1. CdAlCl4 [P-1], isolated sheet, number of layers: 1: DFT-LDA valence band maximum below the vacuum level 6.62 eV
2. InGa4As3Sb2 [R3m], (11-20) surface plane, 6.3 Å thin film: r2SCAN meta-GGA valence band maximum below the vacuum level 5.06 eV
3. KInO2 [P63/mmc], (11-20) surface plane, 5.0 Å thin film: r2SCAN meta-GGA valence band maximum below the vacuum level 4.49 eV
4. MgHgS2, (010) slab, ≈9-Å-thick layer with the outermost Hg substituted by Pb, indices in the ordered crystal's lattice basis: GGA-PBEsol valence band maximum below the vacuum level 6.32 eV
5. CsNaMgO2 [C2/c], (110) surface, 10.0 Å film: HSE06 hybrid DFT valence band maximum below the vacuum level 3.04 eV
6. Mg2ZnO3 [Ama2], (010) surface, 4.0 Å film: HSE06 hybrid DFT valence band maximum below the vacuum level 6.49 eV
7. Sc2Se3, scandium-site yttrium (Y_{Sc}) in a sheet, 1 of 14 replaced: HISS valence band maximum below the vacuum level 7.46 eV
8. CaPb2Te3 [Immm], (010) surface plane, 12.8 Å thin film: vdW-DF3-opt1 valence band maximum below the vacuum level 4.71 eV
9. BeH2 [I-42d], (110) surface plane, 13.9 Å thin film: HSE06 hybrid DFT valence band maximum below the vacuum level 8.46 eV
10. RhSeI [P21/m], isolated sheet, layer count 2: DFT-LDA valence band maximum below the vacuum level 5.16 eV
11. BaAuGa [P213], (001) surface plane, 6.9 Å thin film: HSE06 hybrid DFT valence band maximum below the vacuum level 2.83 eV
12. CaAuP [P63/mmc], (11-20) surface plane, 4.2 Å thin film: mBEEF valence band maximum below the vacuum level 4.25 eV
13. NaC [Immm], (010) surface plane, 10.8 Å thin film: DFT-LDA valence band maximum below the vacuum level 5.28 eV
14. Rb2CuCl2Br2 [Cmce], (100) surface plane, 8.1 Å thin film: GGA-PBEsol valence band maximum below the vacuum level 4.78 eV
15. AgGaS2 [Pna21], (010) surface, 11.9 Å film: GGA-PBEsol valence band maximum below the vacuum level 5.90 eV
16. GeO2 [C2/m], (100) surface, 13.7 Å film: SCAN+rVV10 valence band maximum below the vacuum level 8.88 eV